crystal, symmetry, case, functional, remark, result
Cl on O's site in a stack of amorphous HfO2 between Ru(0001) electrodes, -, "8.6 Å from the electrode's outer plane at interface 1, in the amorphous HfO2, at a site bonded to 3 Hf, 10.5×10¹³ per cm²", HSE06 hybrid DFT, one site in one model; run without spin, "number of Bader electrons that the electrode gains from the defect 0.39; length of the Cl atom's shortest bond, to Hf 2.600 Å; Bader charge of the Cl atom -0.73 e"
a bilayer of H-WSeTe (Se-W-Te from the bottom) in AbA CaC stacking, -, "sites lettered from the bottom, anions in capitals", optB86b-vdW, not checked against measurements; sensitive to the choice of valence shells, energy relative to AbA BcB stacking 8.17 meV per unit cell; interlayer spacing between the facing atomic planes 3.354 Å
zinc-blende SiGe, F-43m, "vacancy of Si next to interstitial O, an ordered alloy, net spin 0 μB at charge 0 and 1 μB at charge -1", HISS, the same atoms are lower as another defect; such values missed their lab check, emission width at 0 K (electron capture at charge 0) 0.11 eV; emission width at 0 K (hole capture at charge -1) 0.10 eV
a-InGaZnO (In:Ga:Zn = 10:1:1), -, "O atom (neighbours Zn at 2.02 Å (which has 5 O), In at 2.12 Å (6 O), In at 2.12 Å (5 O), In at 2.33 Å (6 O)), quenched structure 5, no defects, broadening of 1 eV, energy axis shifted so the ZnO peak matches experiment", LAK with a full core hole on r²SCAN geometries, not checked against measurements; a learned potential made the glass, peak cross-section of the O K-edge absorption (1st of 3 peaks) 0.74 Mb; peak cross-section of the O K-edge absorption (2nd of 3 peaks) 0.96 Mb; peak cross-section of the O K-edge absorption (3rd of 3 peaks) 0.33 Mb